Calculated properties

* cubic BaNbO₃, at p = 15 GPa: hybrid DFT (HSE06) calculated band gap 0.00 eV